Task: estimate the PBEsol + Landauer transport result for O at the (11-22)[1-100] symmetric tilt grain boundary in hcp Ru (interstitial, 4.23 solute atoms per nm²) (remark: the same calculation in r2SCAN missed its lab check on pure metals' clean boundaries; may not be converged).
Answer: impurity-induced excess boundary resistance (resistance × area) 0.232 fΩ m², ASR (area-specific resistance) 0.625 fΩ m², R̄ 51.0 % and Landauer conductance per unit area 0.8167 ×10¹⁵ S/m²

Task: estimate the LAK + Landauer transport result for N at the asymmetric 52.2° grain boundary (3 -4 0)/(2 -11 10) (Σ75) in bcc Mo (lowest arrangement found, 2.69 solute atoms per nm²) (remark: the same calculation in r2SCAN missed its lab check on pure metals' clean boundaries).
Answer: impurity-induced excess boundary resistance (resistance × area) 0.121 fΩ m², ASR (area-specific resistance) 1.12 fΩ m², ⟨R⟩ for electrons impinging from the (3 $\bar{4}$ 0) grain 56.4 %, ⟨R⟩ for electrons impinging from the (2 $\bar{1}$1 10) grain 55.7 % and Landauer conductance per unit area 0.4999 ×10¹⁵ S/m²